Simulation summary

| formula | system | functional | remark | result |
|---|---|---|---|---|
| amorphous InGaZnO4 | Zn atom (bonded to 4 O; 2.76 Å from the defect) at interstitial H (charge +1; as a hydroxyl; nearest metals Ga at 2.5 Å, In at 2.6 Å, In at 2.8 Å, Zn at 2.8 Å and Ga at 2.8 Å) | DFT (r2SCAN) | such values missed their lab check; a learned potential made the glass | quadrupole coupling C_Q of ⁶⁷Zn -27.8 MHz; field-gradient asymmetry η 0.75 |
| indium zinc oxide (amorphous, 1 In per 3 Zn) | Zn atom (bonded to 4 O; to 5 O without the defect; 3.02 Å from the defect) at an O vacancy holding two H (charge +2; as one H on metal and a hydroxyl; the missing O was bonded to 1 In and 3 Zn; nearest metals Zn at 1.9 Å, Zn at 1.9 Å, In at 2.4 Å, Zn at 2.5 Å and Zn at 3.0 Å) | HSE06 on r²SCAN geometries | such values missed their lab check; a learned potential made the glass | quadrupole coupling C_Q of ⁶⁷Zn 17.8 MHz |